Computed values

| Compound | Space group | System | Method | Result | observed |
|---|---|---|---|---|---|
| SiGe | R3m | (11-20) surface, 9.9 Å film, hydrogen-capped | HSE06@PBE | ionization potential (IP) 4.89 eV | - |
| AuTi | - | (110) thin film, ≈7-Å-thick layer | PBEsol | net spin moment 0.42 μ_B/atom | - |
| Al4MoTi | Amm2 | Al-site Si (site 3 of 4), 1/24 substitution | PBEsol | density of states within about 0.4 eV of the Fermi energy 0.605 states/eV per atom | - |
| ordered KTa0.5Nb0.5O3 | P4/mmm | - | PBE | computed widest band gap in the vicinity of the Fermi level 1.622 eV; computed ε(lowest unoccupied) − ε(highest occupied) 1.622 eV | KTa0.5Nb0.5O3 (alloy): band gap 3.6 eV |